Calculated properties

Cu4TiTe4 [I-42m, tetragonal]; r²SCAN; stiffness matrix element C11: 82.9 GPa; stiffness matrix element C12: 41.6 GPa; stiffness matrix element C13: 44.1 GPa; stiffness matrix element C33: 90.1 GPa; stiffness matrix element C44: 33.4 GPa; stiffness matrix element C66: 37.9 GPa